Within r2SCAN+rVV10, LiCrO3F (space group P63mc) is found to have a magnetic moment of 0.00 μB/atom.

Li₄EuTe₃ (space group R-3m, No. 166) was studied in DFT (PBE), where its magnetic moment equals 0.88 μB/atom.

Within r2SCAN+D4, (P4S3)(NH3) (space group P21/m) is found to have a magnetic moment of 0.00 μB/atom.

CsHg2 (space group I4/mcm) was studied in DFT (r2SCAN), where its magnetic moment equals 0.00 μB/atom.

LiBeBO₃ (space group P-6c2, No. 188) was studied in DFT (r2SCAN), where its magnetic moment equals 0.00 μB/atom.

BaGeSb (space group Cmcm, No. 63) was studied in r2SCAN+rVV10, where its magnetic moment equals 0.00 μB/atom.

Ba2Ag(PO4)2 (space group C2/m) was studied in hybrid DFT (HSE06), where its magnetic moment equals 0.00 μB/atom.

Within r2SCAN+rVV10, Na₂NiO₂ (space group Cmc2₁, No. 36) is found to have a magnetic moment of 0.00 μB/atom.

Within DFT (r2SCAN), NiPd2Zn (space group I4/mmm) is found to have a magnetic moment of 0.27 μB/atom.

V₂F₅ (space group P2₁/c, No. 14) was studied in r2SCAN+U, where its magnetic moment equals 0.71 μB/atom.

Within DFT (r2SCAN), Ce₂Co₁₅Al₂ (space group R-3m, No. 166) is found to have a magnetic moment of 1.14 μB/atom.

Within r2SCAN+rVV10, boron oxyfluoride (space group P2₁2₁2₁, No. 19) is found to have a magnetic moment of 0.00 μB/atom.

Within r2SCAN+rVV10, Nd₄Ge₂SeS (space group I-4m2, No. 119) (remark: 4f moments left out) is found to have a magnetic moment of 0.00 μB/atom.

LiYS₂ (space group P2₁2₁2₁, No. 19) was studied in DFT (r2SCAN), where its magnetic moment equals 0.00 μB/atom.

Bi₂AuO₄I (space group C2/m, No. 12) was studied in optB86b-vdW, where its magnetic moment equals 0.00 μB/atom.

ZrCu₄In (space group F-43m, No. 216) was studied in DFT (r2SCAN), where its magnetic moment equals 0.00 μB/atom.

Within r2SCAN+rVV10, mercury(II) metavanadate (space group C2/c, No. 15) is found to have a magnetic moment of 0.00 μB/atom.

Within DFT (r2SCAN), NaBaFeF5 (space group I4/mmm) is found to have a magnetic moment of 0.00 μB/atom.

Tl₂PbCl₆ (space group P2₁/c, No. 14) was studied in r2SCAN+rVV10, where its magnetic moment equals 0.00 μB/atom.

Ruddlesden-Popper rubidium tetrachlorocadmate was studied in r2SCAN+rVV10, where its magnetic moment equals 0.00 μB/atom.

(PH₄)(PHF₂)₂(PO₂F₂) (space group C2, No. 5) was studied in r2SCAN+rVV10, where its magnetic moment equals 0.00 μB/atom.

Within r2SCAN+rVV10, silicon diarsenide (space group P3, No. 143) is found to have a magnetic moment of 0.00 μB/atom.

silver dicyanamide (space group P3₁21, No. 152) was studied in r2SCAN+rVV10, where its magnetic moment equals 0.00 μB/atom.

Y₂As (space group P-3m1, No. 164) was studied in DFT (PBE), where its magnetic moment equals 0.00 μB/atom.

Within PBE0, cesium hexafluorozirconate (space group P-3m1, No. 164) is found to have a magnetic moment of 0.00 μB/atom.

strontium molybdate (space group I222, No. 23) was studied in DFT (r2SCAN), where its magnetic moment equals 0.00 μB/atom.

Within r2SCAN+rVV10, CuPS4 (space group C2/c) is found to have a magnetic moment of 0.00 μB/atom.

Within DFT (r2SCAN), Cs₂LiScSb₂ (space group P-4m2, No. 115) is found to have a magnetic moment of 0.00 μB/atom.

Within DFT (r2SCAN), LiMgNi₂H₆ (space group Fm-3m, No. 225) is found to have a magnetic moment of 0.00 μB/atom.

Within DFT (r2SCAN), Hf₆CoGa₂ (space group P-62m, No. 189) is found to have a magnetic moment of 0.04 μB/atom.

Within r2SCAN+rVV10, PbHfSe₃ (space group P2₁/m, No. 11) is found to have a magnetic moment of 0.00 μB/atom.

Within r2SCAN+rVV10, Rb₃Sb₇ (space group R-3, No. 148) is found to have a magnetic moment of 0.00 μB/atom.